{"formula": "PdPtCo2O4", "sg": "C2/m", "case": "+1% biaxial strain in the (010) plane", "xc": "LDA", "DOS within ~0.2 eV of EF [states/eV per atom]": 0.183, "average in-plane normal stress (+ tensile, − compressive) [GPa]": 5.524}
{"formula": "TiNbRu2", "sg": "P4/mmm", "case": "-2.25% uniaxial strain along [110]", "xc": "r²SCAN", "DOS within ~0.2 eV of EF [states/eV per atom]": 0.727, "average Fermi velocity [10⁵ m/s]": 3.760, "strain energy [meV atom⁻¹]": 6.035, "uniaxial stress (tension positive) [GPa]": -5.348}
{"formula": "InAl5", "sg": "C2/m, No. 12", "case": "+4.5% uniaxial strain along [001]", "xc": "PBE", "DOS within ~0.2 eV of EF [states/eV per atom]": 0.415, "strain energy [meV atom⁻¹]": 2.402, "uniaxial stress (tension positive) [GPa]": 1.219}
{"formula": "CoNiCu2", "sg": "P3m1, No. 156", "case": "-2% biaxial strain in the (0001) plane", "xc": "PBE", "DOS within ~0.2 eV of EF [states/eV per atom]": 0.915, "average Fermi velocity [10⁵ m/s]": 3.184, "spin polarisation of the electronic states near the Fermi level [%]": -64.00, "maximum spin magnetic moment on a single atom [Bohr magnetons]": 1.635, "strain energy [meV atom⁻¹]": 11.01, "average in-plane normal stress (+ tensile, − compressive) [GPa]": -8.037}
{"formula": "Au3CuBi4", "sg": "P2/m, No. 10", "xc": "PBEsol", "DOS within ~0.2 eV of EF [states/eV per atom]": 0.405}
{"formula": "TaTiC", "sg": "P3m1, No. 156", "xc": "LDA", "DOS within ~0.2 eV of EF [states/eV per atom]": 0.969, "average Fermi velocity [10⁵ m/s]": 2.701}
{"formula": "PtAu", "sg": "P4/mmm, No. 123", "case": "-1% biaxial strain in the (110) plane", "xc": "r2SCAN+rVV10", "DOS within ~0.2 eV of EF [states/eV per atom]": 0.751, "average Fermi velocity [10⁵ m/s]": 5.263, "strain energy [meV atom⁻¹]": 1.298, "average in-plane normal stress (+ tensile, − compressive) [GPa]": -1.335}
{"formula": "SrHf7", "sg": "Pmm2, No. 25", "case": "+2.25% biaxial strain in the (001) plane, other dimensions held", "xc": "PBEsol", "DOS within ~0.2 eV of EF [states/eV per atom]": 0.905, "strain energy [meV atom⁻¹]": 14.51, "average in-plane normal stress (+ tensile, − compressive) [GPa]": 4.416}